Br-adsorbed ZrN(100) (θ = 4.8 Br/nm², initially adsorbate-free surface), reaction HBr(g) → Br(surface) + 1/2 H2(g), 0.84 nm² supercell by r2SCAN+rVV10 (remark: not checked against measurements) → mean differential reaction energy over the range from zero to this coverage -2.44 eV
initially bare CoSi2(111), ending in a Si-Co-Si trilayer, after adsorbing 8.2 Cl per nm², reaction HCl(g) → Cl(surface) + 1/2 H2(g), 1.10 nm² cell by r2SCAN+rVV10 (remark: not checked against measurements) → mean differential reaction energy over the range from zero to this coverage -1.41 eV
initially clean W(110) after adsorption of 7.1 S atoms per nm², reaction H2S(g) → S(surface) + H2(g), 0.85 nm² supercell by rev-vdW-DF2//r2SCAN+rVV10 (remark: r2SCAN+rVV10 missed its lab check) → mean differential reaction energy over the range from zero to this coverage -2.91 eV
initially clean Au(100) after adsorption of 8.9 Cl atoms per nm², reaction HCl(g) → Cl(surface) + 1/2 H2(g), 1.34 nm² supercell by r2SCAN+rVV10 (remark: this method missed its lab check; a rebuilt layer, which a real surface needn't reach) → mean differential reaction energy over the range from zero to this coverage -0.21 eV
Br/Si(111), coverage 15.6 Br nm⁻², adsorbed on the clean 2×2 adatom/rest-atom reconstruction, reaction 1/2 Br2(g) → Br(surface), 1.53 nm² supercell by HSE06//r2SCAN+rVV10 (remark: r2SCAN+rVV10 missed its lab check on metals; a rebuilt layer, which a real surface needn't reach) → mean differential reaction energy over the range from zero to this coverage -1.36 eV, mean energy of reaction for raising the coverage from 11.7 per nm² to this value -0.71 eV
4H-SiC(000-1), with one H on each top C atom, after adsorbing 4.1 HCl per nm², reaction HCl(g) → HCl(surface, split or whole), 0.98 nm² cell by rev-vdW-DF2//r2SCAN+rVV10 (remark: r2SCAN+rVV10 missed its lab check on metals; a rebuilt layer, which a real surface needn't reach; on the hexagonally stacked one of this polytype's two terraces) → mean differential reaction energy over the range from zero to this coverage -0.59 eV, mean energy of reaction for raising the coverage from 3.1 per nm² to this value -0.45 eV
initially bare Pd(111), after adsorbing 11.4 Cl per nm², reaction 1/2 Cl2(g) → Cl(surface), 0.79 nm² cell by RPBE//r2SCAN+rVV10 (remark: r2SCAN+rVV10 missed its lab check; a rebuilt layer, which a real surface needn't reach; its electronic state is in doubt; r2SCAN+rVV10's magnetism here may be an artefact) → mean differential reaction energy over the range from zero to this coverage -0.80 eV, mean energy of reaction for raising the coverage from 7.6 per nm² to this value -0.64 eV
rearranged form of α-cristobalite SiO2(101) with NH2, after replacing 3.7 NH2 per nm² by F, reaction NH2(surface) + 1/2 F2(g) → F(surface) + 1/2 N2(g) + H2(g), 1.63 nm² cell by r2SCAN+rVV10 (remark: not checked against measurements; the surface is metastable, as it has a lower form) → mean differential reaction energy over the range from zero to this coverage -2.65 eV